First-principles data

formula; case; method; remark; result
reaction cyclo[CH2CHCHCHCHCH]* → C6H6* + H* on Al-terminated γ-TiAl(110); -; harmonic transition-state theory on rev-vdW-DF2; this method missed its lab check on barriers; "log10 of the forward rate constant in s⁻¹ (200 °C) 7.3; log10 of the forward rate constant in s⁻¹ (300 °C) 8.3; log10 of the forward rate constant in s⁻¹ (400 °C) 9.1; log10 of the backward rate constant in s⁻¹ (300 °C, per site at unit coverages) -0.9"
decomposition of surface-bound W(CH3)6 to surface-bound W(CH2)(CH3)5 and hydrogen adatom on W(110); -; harmonic transition-state theory on rev-vdW-DF2; "this method missed its lab check on barriers; a reactant or product has no intact minimum"; "log10 of the forward rate constant in s⁻¹ (200 °C) 9.3; log10 of the forward rate constant in s⁻¹ (300 °C) 9.9; log10 of the forward rate constant in s⁻¹ (400 °C) 10.2; log10 of the reaction probability per collision from the gas (300 °C) -0.1"
the reaction Al(Me-amd)I* → Al(Me-amd)* + I* on Al/Rh-terminated RhAl(110); Me-amd: N,N'-dimethylacetamidinate; harmonic transition-state theory on optB88-vdW//rev-vdW-DF2; "the same calculation in rev-vdW-DF2 missed its lab check on barriers; a pose with a barely broken bond is lower"; "log10 of the forward rate constant in s⁻¹ (200 °C) 12.1; log10 of the forward rate constant in s⁻¹ (300 °C) 12.2; log10 of the forward rate constant in s⁻¹ (400 °C) 12.2"
the reaction SiCH3* + H* → CH4* + Si* on Ni/Si-terminated NiSi(111); -; harmonic transition-state theory on rev-vdW-DF2; this method missed its lab check on barriers; "log10 of the forward rate constant in s⁻¹ (200 °C, per site at unit coverages) -10.1; log10 of the forward rate constant in s⁻¹ (300 °C, per site at unit coverages) -6.1; log10 of the forward rate constant in s⁻¹ (400 °C, per site at unit coverages) -3.3; log10 of the backward rate constant in s⁻¹ (300 °C, per site at unit coverages) -2.6"
formation of SiCl2N(C(CH3)(NCH(CH3)2))(CH(CH3)2)* and Cl* from SiCl3N(C(CH3)(NCH(CH3)2))(CH(CH3)2)* on the NiSi2(111) surface terminated by Si atoms; -; harmonic transition-state theory on RPBE//rev-vdW-DF2; "a lower, chelated state may have been missed; the saddle is mainly another motion than the bond's breaking; the reactant is unbound in this method, so this means little"; "log10 of the forward rate constant in s⁻¹ (200 °C) -4.9; log10 of the forward rate constant in s⁻¹ (300 °C) -2.1; log10 of the forward rate constant in s⁻¹ (400 °C) -0.1"
the reaction Rh(C2H4)2(acac)* + H* → Rh(C2H4)2* + Hacac* on Rh(111); Hacac: acetylacetone (enol), acac: acetylacetonate; harmonic transition-state theory on optB88-vdW//rev-vdW-DF2; "the same calculation in rev-vdW-DF2 missed its lab check on barriers; only an estimate, as no saddle converged"; "log10 of the forward rate constant in s⁻¹ (200 °C, per site at unit coverages) 5.4; log10 of the forward rate constant in s⁻¹ (300 °C, per site at unit coverages) 7.1; log10 of the forward rate constant in s⁻¹ (400 °C, per site at unit coverages) 8.3; log10 of the backward rate constant in s⁻¹ (300 °C, per site at unit coverages) 8.0"
dissociation of adsorbed CH3C(CH2)NCCH3 into CH3CNC(CH2)CH2* and H* on Al-terminated θ-CuAl2(001); -; harmonic transition-state theory on optB88-vdW//rev-vdW-DF2; the same calculation in rev-vdW-DF2 missed its lab check on barriers; "log10 of the forward rate constant in s⁻¹ (200 °C) 2.2; log10 of the forward rate constant in s⁻¹ (300 °C) 4.1; log10 of the forward rate constant in s⁻¹ (400 °C) 5.4; log10 of the backward rate constant in s⁻¹ (300 °C, per site at unit coverages) 4.4"
decomposition of surface-bound HCHO to surface-bound HCO and hydrogen adatom on Pt(111); -; harmonic transition-state theory on r2SCAN+rVV10//rev-vdW-DF2; the same calculation in rev-vdW-DF2 missed its lab check on barriers; "log10 of the forward rate constant in s⁻¹ (200 °C) 11.8; log10 of the forward rate constant in s⁻¹ (300 °C) 12.0; log10 of the forward rate constant in s⁻¹ (400 °C) 12.2; log10 of the backward rate constant in s⁻¹ (300 °C, per site at unit coverages) 3.0; log10 of the reaction probability per collision from the gas (300 °C) 0.0"
loss of one Cl atom from adsorbed Ti(NH2)Cl to the N/Ti-terminated TiN(100) surface, leaving Ti(NH2)* and Cl*; -; harmonic transition-state theory on RPBE//rev-vdW-DF2; -; "log10 of the forward rate constant in s⁻¹ (200 °C) -4.1; log10 of the forward rate constant in s⁻¹ (300 °C) -1.2; log10 of the forward rate constant in s⁻¹ (400 °C) 0.9; log10 of the backward rate constant in s⁻¹ (300 °C, per site at unit coverages) 11.4"
decomposition of surface-bound C2H2 to surface-bound CHC and hydrogen adatom on Mo(111); -; harmonic transition-state theory on rev-vdW-DF2; this method missed its lab check on barriers; "log10 of the forward rate constant in s⁻¹ (200 °C) 8.8; log10 of the forward rate constant in s⁻¹ (300 °C) 9.6; log10 of the forward rate constant in s⁻¹ (400 °C) 10.2; log10 of the backward rate constant in s⁻¹ (300 °C, per site at unit coverages) 5.7; log10 of the reaction probability per collision from the gas (300 °C) 0.0"
reaction cymene* + O* → cyclo[C(C(CH3)2)CHCHC(CH3)CHCH]* + OH* on Ru(0001); cymene: p-cymene; harmonic transition-state theory on rev-vdW-DF2; this method missed its lab check on barriers; "log10 of the forward rate constant in s⁻¹ (200 °C, per site at unit coverages) -0.6; log10 of the forward rate constant in s⁻¹ (300 °C, per site at unit coverages) 1.9; log10 of the forward rate constant in s⁻¹ (400 °C, per site at unit coverages) 3.6; log10 of the backward rate constant in s⁻¹ (300 °C, per site at unit coverages) 2.4"
Ta(NH3)Cl4* dissociation into TaCl4* + NH3* on the nitrogen-terminated (10-11) surface of ε-TaN; -; harmonic transition-state theory on RPBE//rev-vdW-DF2; -; "log10 of the forward rate constant in s⁻¹ (200 °C) 4.6; log10 of the forward rate constant in s⁻¹ (300 °C) 6.1; log10 of the forward rate constant in s⁻¹ (400 °C) 7.3; log10 of the backward rate constant in s⁻¹ (300 °C, per site at unit coverages) -1.1"